Calculated properties

r2SCAN meta-GGA gives CdMg5S2Se3Te in Pmm2 a harmonic mean of the directional hole effective masses of 0.416 m_0 and an alloy formation enthalpy from the Pmm2 parent compounds Mg5CdS3Se3 and Mg5CdTe3Se3 of 23.16 meV per atom.